DFT results

tetragonal Al1 Ga1 P2 [P-4m2, tetragonal], -2.4% biaxial strain parallel to (100); DFT (LDA); m<sub>e</sub>*: 0.39 mₑ
cubic lead iron tantalate (Pb<sub>2</sub>FeTaO<sub>6</sub>) [Fm-3m, cubic], magnetic ordering: ferromagnetic; DFT-PBEsol (remark: doubtful); mean atomic volume: 12 Å³/atom
Ni3Si [Pm-3m], at 2.5 GPa; revPBE; average Fermi velocity: 1.632 10⁵ m/s
orthorhombic Ni1 Ru3 [Pmmm, orthorhombic], +2% biaxial strain parallel to (001); MACE-MPA-0 (machine-learned potential); strain energy per atom: 17.36 meV atom⁻¹; average in-plane stress (σ<sub>xx</sub> + σ<sub>yy</sub>)/2 (tensile > 0): 10.19 GPa